Calculated properties

Crystal & Theory & Remark & Thermochemical threshold Eth(0 K) [eV] \\
\hline
gas-phase dissociative ionization e⁻ + AlCl(OSiMe3) → AlCl + OSiMe3⁺ (rearranged) + 2 e⁻ & ωB97M-V//ωB97X-D3(BJ) & not checked against measurements & 9.42 \\
MoCl2⁺ + CO + 2e⁻ channel in electron ionization of gas-phase MoCl2(CO) & B2GP-PLYP-D3(BJ)//ωB97X-D3(BJ) & not checked against measurements; a ground state's spin is unsure & 9.64 \\